## Im-3m Fe(110) on P3121 Te(10-10)
r²SCAN+rVV10 results
shortest distance across: 2.49 Å
interface dipole: 0.314 eV

## P4/nmm CuMnAs(001) on Fdd2 TiP2S6(100)
r²SCAN+rVV10 results
shortest distance across: 2.21 Å
interface dipole: -0.783 eV

## P42/mnm GeO2(100) on P63/mmc SrCuAs(0001), fit 3
r²SCAN+rVV10 results
work of separation: 1.55 J/m²
shortest distance across: 2.46 Å
interface dipole: 3.67 eV

## Pt (111)/PbS (111), lattice match 4
r²SCAN+rVV10 results
shortest distance across: 2.61 Å
interface dipole: 1.83 eV

## Cu (111)/body-centered cubic W (111)
r²SCAN+rVV10 results
work of separation: 3.67 J/m²
shortest distance across: 2.39 Å
contact potential: 0.585 eV

## YFeO₃ (110)/TiO₂ (101) (P4₂/mnm)
r²SCAN+rVV10 results
work of separation: 1.81 J/m²
shortest distance across: 1.90 Å
interface dipole: -1.17 eV

## Si (100)/orthorhombic CsPbBr₃ (010)
r²SCAN+rVV10 results
work of separation: 0.904 J/m²
shortest distance across: 2.28 Å
interface dipole: -0.632 eV

## Co₂B (110)/BiF₃ (010)
r²SCAN+rVV10 results
remark: this method failed a lab check: work of separation
work of separation: 1.23 J/m²

## I4/mmm Ca4Sb2O(001) on F-43m AlAs(110)
r²SCAN+rVV10 with HSE06 band edges results
valence offset (film less substrate): 0.779 eV
conduction offset (film less substrate): 0.163 eV

## KZnF₃ (110)/InP (110)
r²SCAN+rVV10 results
work of separation: 0.876 J/m²
shortest distance across: 2.21 Å
interface dipole: 0.202 eV

## Pb (110)/KZnF₃ (110)
r²SCAN+rVV10 results
shortest distance across: 2.60 Å
interface dipole: -0.118 eV

## P6/mmm SrAg5(0001) on Pnma SrZnO2(001)
r²SCAN+rVV10 results
remark: this method failed a lab check: work of separation
work of separation: 1.43 J/m²

## Cs₂P₃ (001)/TaON (111) junction
r²SCAN+rVV10 with HSE06 band edges results
valence offset (film less substrate): 2.89 eV
conduction offset (film less substrate): 1.20 eV

## FeNi₃ (100)/LuS (100)
r²SCAN+rVV10 results
work of separation: 2.62 J/m²
shortest distance across: 2.44 Å
contact potential: 2.50 eV

## TiSe (101̄0)/ScNi₂ (100)
r²SCAN+rVV10 results
work of separation: 2.32 J/m²
shortest distance across: 2.32 Å
contact potential: -0.350 eV

## LaGa₂ (101̄2)/Gd₂BiO₂ (001)
r²SCAN+rVV10 results
work of separation: 2.01 J/m²
shortest distance across: 2.76 Å
contact potential: -2.39 eV

## I41/amd Sn(110) on P63/mmc MoS2(0001)
r²SCAN+rVV10 with HSE06 band edges results
remark: this method failed a lab check: a barrier's change between two metals on one substrate
electron barrier: 0.634 eV
hole barrier: 0.812 eV

## Pb3Ti on amorphous ZrO2
r²SCAN results
remark: a learned potential made the glass; this method failed a lab check: effective work function on HfO₂
effective work function: 3.84 eV

## Y on amorphous SiO2
r²SCAN with HSE06 band edges results
remark: a learned potential made the glass; doubtful
hole barrier: 6.01 eV

## ZrN (100) contact to LiI (100)
r²SCAN+rVV10 with HSE06 band edges results
remark: this method failed a lab check: a barrier's change between two metals on one substrate
electron barrier: 1.08 eV
hole barrier: 3.89 eV

## I4/m CsAgO(110) on P42/mnm SnO2(100)
r²SCAN+rVV10 results
work of separation: 0.484 J/m²
shortest distance across: 3.09 Å
interface dipole: -3.04 eV

## LiZnP (110)/SiSe₂ (100), lattice match 2
r²SCAN+rVV10 results
work of separation: 0.176 J/m²
shortest distance across: 2.81 Å
interface dipole: 0.124 eV

## hexagonal La (0001)/LaP (100)
r²SCAN+rVV10 results
shortest distance across: 2.89 Å
interface dipole: -0.0521 eV

## AuGa₂–InAlP₂ (110) interface
r²SCAN with HSE06 band edges results
remark: this method failed a lab check: a barrier's change between two contacts on one III–V crystal; this method failed a lab check: a barrier's change between two nitrides or other such compounds on Si or Ge
electron barrier: 1.27 eV
hole barrier: 0.960 eV